Simulation summary

* reaction Ir(C2H4)2(Cp)* + H* → Ir(C2H4)2* + CpH* on Ir(211) precovered with 5.5 H per nm², periodic surface cell of 1.82 square nanometres: optB88-vdW//rev-vdW-DF2 (remark: the same calculation in rev-vdW-DF2 missed its lab check on clean surfaces' barriers; an adsorbate's ring lies on the surface, and has nearly left its metal; an earlier saddle may be higher) transition-state energy relative to the separately adsorbed reactants 0.63 eV
* reaction Rh(EtCp)* + O* → Rh(cyclo[C(CHCH3)CHCHCHCH])* + OH* on Rh(100): rev-vdW-DF2 (remark: this method missed its lab check; the barrier may be too low, as DFT didn't follow the whole path) transition-state energy relative to the separately adsorbed reactants 0.93 eV
* chlorine-assisted abstraction H$_{2}$O* + Cl* → HCl* + OH* on Mo(110) precovered with 8.9 Cl per nm², periodic surface cell of 1.12 square nanometres: RPBE//rev-vdW-DF2 (remark: the layer rearranges into a higher form than its reference, and a lower one may exist) transition-state energy relative to the separately adsorbed reactants 0.84 eV, E$_{a}$,rev (from separately adsorbed products) 1.11 eV